{"formula": "amorphous indium gallium zinc oxide with an atomic ratio of In:Ga:Zn = 1:3:6", "case": "Zn atom (bonded to 4 O; 3.70 Å from the defect) at interstitial H (charge -1; as H on metal; nearest metals Zn at 1.6 Å, Zn at 1.7 Å, Zn at 2.8 Å, Zn at 2.8 Å and Ga at 2.9 Å)", "xc": "HSE06 on r2SCAN geometries", "remark": "such values missed their lab check; a learned potential made the glass; usually not the lowest form at this charge; includes a lasting rearrangement of the glass", "⁶⁷Zn quadrupole coupling C_Q (eQV_zz/h) [MHz]": -14.6}
{"formula": "indium zinc oxide (amorphous, 1 In per 2 Zn)", "case": "Zn atom (bonded to 4 O; 3.31 Å from the defect) at an O vacancy (charge 0; the missing O was bonded to 1 In and 3 Zn; nearest metals Zn at 1.7 Å, Zn at 1.8 Å, In at 2.2 Å, Zn at 2.7 Å and In at 3.0 Å)", "xc": "r²SCAN", "remark": "such values missed their lab check; a learned potential made the glass; it may ionize in a larger cell; includes a lasting rearrangement of the glass", "⁶⁷Zn quadrupole coupling C_Q (eQV_zz/h) [MHz]": 7.3, "EFG asymmetry parameter η": 0.41}
{"formula": "indium zinc oxide (amorphous, 1 In per 3 Zn)", "case": "Zn atom (bonded to 4 O; 4.00 Å from the defect) at an O vacancy (charge 0; the missing O was bonded to 2 In and 1 Zn; nearest metals In at 2.0 Å, In at 2.1 Å, Zn at 2.6 Å, Zn at 2.8 Å and Zn at 3.4 Å)", "xc": "LAK on r2SCAN geometries", "remark": "such values missed their lab check; a learned potential made the glass; it may ionize in a larger cell", "⁶⁷Zn quadrupole coupling C_Q (eQV_zz/h) [MHz]": 16.7}
{"formula": "indium zinc oxide (amorphous, 2 In per 1 Zn)", "case": "Zn atom (neighbours O at 1.96, 2.07, 2.14 and 2.16 Å; H at 1.82 Å; nearest metal Zn at 2.96 Å; 1.82 Å from the defect) at two interstitial H from a split H2 (charge 0; as one H on metal and a hydroxyl; the metals nearest to either H are Zn at 1.8 Å, In at 2.0 Å, Zn at 2.5 Å, In at 2.6 Å and In at 2.6 Å)", "xc": "LAK on r2SCAN geometries", "remark": "such values missed their lab check; a learned potential made the glass; the sign means little, as η is near 1", "⁶⁷Zn quadrupole coupling C_Q (eQV_zz/h) [MHz]": 20.8, "EFG asymmetry parameter η": 0.98}
{"formula": "amorphous indium gallium zinc oxide with an atomic ratio of In:Ga:Zn = 1:4:1", "case": "Zn atom (bonded to 4 O and 1 H; to 5 O without the defect; 1.97 Å from the defect) at an O vacancy holding one H (charge -1; as H on metal; the missing O was bonded to 1 In, 1 Ga and 2 Zn; nearest metals Zn at 1.9 Å, Zn at 2.0 Å, Ga at 2.2 Å, In at 2.2 Å and Ga at 3.4 Å)", "xc": "LAK on r2SCAN geometries", "remark": "such values missed their lab check; a learned potential made the glass; metals trap two of the electrons, and in HSE06 such forms are almost never as stable as charge +1; includes a lasting rearrangement of the glass", "⁶⁷Zn quadrupole coupling C_Q (eQV_zz/h) [MHz]": 17.1}
{"formula": "gallium zinc oxide (amorphous, 1 Ga per 2 Zn)", "case": "Zn atom (bonded to 4 O at 1.92 to 2.02 Å), defect-free, quenched sample 7", "xc": "r2SCAN with semicore states", "remark": "such values missed their lab check; a learned potential made the glass", "⁶⁷Zn quadrupole coupling C_Q (eQV_zz/h) [MHz]": 23.1}
{"formula": "amorphous indium gallium zinc oxide with an atomic ratio of In:Ga:Zn = 3:1:1", "case": "Zn atom (with a share of the trapped electrons; neighbours O at 2.07, 2.14, 2.19 and 2.27 Å; nearest metal Zn at 2.73 Å; 1.46 Å from the defect) at an O vacancy (charge 0; the missing O was bonded to 2 In and 2 Zn; nearest metals Zn at 1.4 Å, Zn at 1.5 Å, In at 2.4 Å, In at 2.6 Å and Zn at 3.6 Å)", "xc": "LAK on r2SCAN geometries", "remark": "such values missed their lab check; a learned potential made the glass; the sign means little, as η is near 1", "⁶⁷Zn quadrupole coupling C_Q (eQV_zz/h) [MHz]": -9.8, "EFG asymmetry parameter η": 0.77}
{"formula": "amorphous In-Ga-Zn oxide (In:Ga:Zn = 2:1:3)", "case": "Zn atom (bonded to 5 O; 3.45 Å from the defect) at an O vacancy (charge +2; the missing O was bonded to 2 In and 1 Zn; nearest metals Zn at 2.3 Å, In at 2.3 Å, In at 2.8 Å, In at 3.1 Å and In at 3.2 Å)", "xc": "LAK on r2SCAN geometries", "remark": "such values missed their lab check; a learned potential made the glass", "⁶⁷Zn quadrupole coupling C_Q (eQV_zz/h) [MHz]": -8.7}
{"formula": "gallium zinc oxide (amorphous, 1 Ga per 1 Zn)", "case": "Zn atom (neighbours O at 2.02, 2.02 and 2.08 Å; H at 1.58 Å; nearest metal Ga at 2.84 Å; 1.58 Å from the defect) at interstitial H (charge -1; as H on metal; nearest metals Zn at 1.6 Å, Zn at 1.8 Å, Ga at 3.1 Å, Ga at 3.2 Å and Zn at 3.3 Å)", "xc": "HSE06 on r2SCAN geometries", "remark": "such values missed their lab check; a learned potential made the glass; usually not the lowest form at this charge", "⁶⁷Zn quadrupole coupling C_Q (eQV_zz/h) [MHz]": 35.7, "EFG asymmetry parameter η": 0.54}
{"formula": "amorphous indium gallium zinc oxide with an atomic ratio of In:Ga:Zn = 1:1:4", "case": "Zn atom (bonded to 4 O at 1.91 to 2.05 Å), defect-free, quenched sample 5", "xc": "r2SCAN with semicore states", "remark": "such values missed their lab check; a learned potential made the glass", "⁶⁷Zn quadrupole coupling C_Q (eQV_zz/h) [MHz]": -17.3}
{"formula": "amorphous indium gallium zinc oxide with an atomic ratio of In:Ga:Zn = 1:2:1", "case": "Zn atom (bonded to 4 O; 3.27 Å from the defect) at interstitial H (charge -1; as a hydroxyl; nearest metals Zn at 2.5 Å, Ga at 2.5 Å, Ga at 2.6 Å, Zn at 2.9 Å and Ga at 3.1 Å)", "xc": "r²SCAN", "remark": "such values missed their lab check; a learned potential made the glass; it may ionize in a larger cell; metals trap two of the electrons, and in HSE06 such forms are almost never as stable as charge +1; includes a lasting rearrangement of the glass", "⁶⁷Zn quadrupole coupling C_Q (eQV_zz/h) [MHz]": 17.1, "EFG asymmetry parameter η": 0.59}
{"formula": "amorphous indium gallium zinc oxide with an atomic ratio of In:Ga:Zn = 2:1:2", "case": "Zn atom (bonded to 4 O at 1.91 to 2.03 Å), defect-free, quenched sample 7", "xc": "r2SCAN with semicore states", "remark": "such values missed their lab check; a learned potential made the glass", "⁶⁷Zn quadrupole coupling C_Q (eQV_zz/h) [MHz]": 29.2}
{"formula": "amorphous indium gallium zinc oxide with an atomic ratio of In:Ga:Zn = 3:2:1", "case": "Zn atom (neighbours O at 1.91, 1.91 and 2.09 Å; H at 1.64 Å; nearest metal Zn at 3.05 Å; 1.64 Å from the defect) at interstitial H (charge -1; as H on metal; nearest metals Zn at 1.6 Å, In at 1.9 Å, In at 2.8 Å, Ga at 3.1 Å and In at 3.4 Å)", "xc": "LAK on r2SCAN geometries", "remark": "such values missed their lab check; a learned potential made the glass; usually not the lowest form at this charge; includes a lasting rearrangement of the glass", "⁶⁷Zn quadrupole coupling C_Q (eQV_zz/h) [MHz]": 22.9, "EFG asymmetry parameter η": 0.61}
{"formula": "gallium zinc oxide (amorphous, 1 Ga per 5 Zn)", "case": "Zn atom (bonded to 4 O; 2.36 Å from the defect) at an O vacancy (charge 0; the missing O was bonded to 1 Ga and 3 Zn; nearest metals Zn at 1.6 Å, Ga at 1.6 Å, Zn at 2.4 Å, Zn at 2.4 Å and Ga at 3.2 Å)", "xc": "LAK on r2SCAN geometries", "remark": "such values missed their lab check; a learned potential made the glass", "⁶⁷Zn quadrupole coupling C_Q (eQV_zz/h) [MHz]": 32.8}
{"formula": "amorphous indium gallium zinc oxide with an atomic ratio of In:Ga:Zn = 1:1:2", "case": "Zn atom (bonded to 4 O; 3.64 Å from the defect) at an O vacancy holding one H (charge +1; as H on metal; the missing O was bonded to 2 Ga and 1 Zn; nearest metals Ga at 1.8 Å, Zn at 2.2 Å, Ga at 2.9 Å, Zn at 3.1 Å and Zn at 3.2 Å)", "xc": "LAK on r2SCAN geometries", "remark": "such values missed their lab check; a learned potential made the glass; includes a lasting rearrangement of the glass; the sign means little, as η is near 1", "⁶⁷Zn quadrupole coupling C_Q (eQV_zz/h) [MHz]": 9.2}
{"formula": "amorphous indium gallium zinc oxide with an atomic ratio of In:Ga:Zn = 5:1:3", "case": "Zn atom (bonded to 4 O; 3.51 Å from the defect) at an O vacancy with one H 2.5 Å away (charge -1; as H on metal; the missing O was bonded to 2 In, 1 Ga and 1 Zn; the metals nearest to the vacant site are In at 1.8 Å, In at 1.9 Å, In at 2.7 Å, In at 3.3 Å and Ga at 3.6 Å)", "xc": "r²SCAN", "remark": "such values missed their lab check; a learned potential made the glass; it may ionize in a larger cell; metals trap two of the electrons, and in HSE06 such forms are almost never as stable as charge +1", "⁶⁷Zn quadrupole coupling C_Q (eQV_zz/h) [MHz]": 11.7, "EFG asymmetry parameter η": 0.88}